Computed values

formula & symmetry & case & theory & remark & result \\
\hline
Co-Ni compound Co$_{3}$Ni$_{2}$ & P4/mmm, No. 123 & - & MACE-MPA-0 (machine-learned potential) & - & heat of formation 0.01 eV/atom \\
anticotunnite magnesium germanide & - & - & DFT-LDA & - & mean atomic volume 19.5 Å^3/atom \\
zirconium manganese aluminum silicide (Zr$_{3}$MnAl$_{3}$Si$_{2}$) & P$\bar{6}$2m, No. 189 & - & DFT (PBEsol) & - & mean atomic volume 16.3 Å^3/atom \\
MnIr2Ge & Fm-3m & - & WC & - & net magnetization 1.23 Bohr magnetons per atom \\
ScPtCoCu & Pmmm & - & PET-OMat-S (machine-learned potential) & without LO-TO splitting & top zone-centre optical mode 270 1/cm \\
indium molybdenum oxide (In$_{6}$MoO$_{12}$) & R$\bar{3}$, No. 148 & - & PET-OMat-S (machine-learned potential) & without LO-TO splitting & top zone-centre optical mode 740 1/cm \\
Y-Co-Al compound YCo$_{2}$Al$_{2}$ & I4/mmm, No. 139 & - & HSE06 hybrid DFT & - & lowest zone-center optical phonon frequency (negative if imaginary) 128.1 1/cm \\
manganese tin germanide (Mn$_{2}$SnGe) & I4mm, No. 107 & - & DFT-LDA & - & DOS near E$_{F}$ (about ±0.2 eV) 0.622 states/eV per atom; average Fermi velocity 1.375 10⁵ m/s \\
SbSe$_{2}$ & C2/m, No. 12 & ε$_{biax}$ = +2% in the (001) plane & r²SCAN50 & - & calculated direct band gap 3.476 eV \\
In4C2SSe & I-4 & - & r2SCAN meta-GGA & - & heat of formation 0.01 eV/atom \\
C$_{2}$H$_{3}$As & Cmc2$_{1}$, No. 36 & - & HSE06+D3 & doubtful & electron effective mass 1.46 m_e \\
strontium rhodium silver fluoride (SrRhAg$_{2}$F$_{8}$) & I$\bar{4}$m2, No. 119 & - & PET-OMat-S (machine-learned potential) & - & mean atomic volume 14.3 Å^3/atom \\
Ti-Pd compound TiPd$_{2}$ & I4/mmm, No. 139 & under 15 GPa & OFR2 & - & calculated band-gap energy 0.00 eV \\
barium tin vanadium oxide (BaSnV$_{2}$O$_{8}$) & P$\bar{3}$m1, No. 164 & - & CHGNet 0.3.0 (machine-learned potential) & - & lowest zone-center optical phonon frequency (negative if imaginary) -50.85 1/cm \\
Zn3Cd5S8 & Pm & - & TM & doubtful: it includes the strain energy of another functional's geometry & heat of formation -0.65 eV/atom \\
lead carbonate & Pmmn, No. 59 & under 8 GPa & HSE06 hybrid DFT & - & electron effective mass 1.17 m_e \\